Calculated properties

With RPBE on rescaled r²SCAN geometries, we obtain for Cl trapped at a vacancy of C in HfC (space group Fm-3m) (remark: not checked against measurements) a log10 of the vacancies per host atom needed to trap half of the Cl (100 °C) of -63.9, a log10 of the vacancies per host atom needed to trap half of the Cl (400 °C) of -34.8 and a log10 of the vacancies per host atom needed to trap half of the Cl (800 °C) of -21.3.
With PBEsol on rescaled r²SCAN geometries, we obtain for the bound Cl–vacancy pair, with the vacancy on the Al site, in AlTi2N (space group #194) (remark: not checked against measurements) a log10 of the vacancies per host atom needed to trap half of the Cl (100 °C) of -51.8, a log10 of the vacancies per host atom needed to trap half of the Cl (400 °C) of -29.2 and a log10 of the vacancies per host atom needed to trap half of the Cl (800 °C) of -18.8.
Calculations on the bound Cl–vacancy pair, with the vacancy on the Si site, in TiSi2 (space group #63) (the lowest of the inequivalent Si sites) with RPBE on rescaled r²SCAN geometries (remark: not checked against measurements; includes the vacancy's move to another kind of site) yield a log10 of the vacancies per host atom needed to trap half of the Cl (100 °C) of -57.0, a log10 of the vacancies per host atom needed to trap half of the Cl (400 °C) of -32.1 and a log10 of the vacancies per host atom needed to trap half of the Cl (800 °C) of -20.5.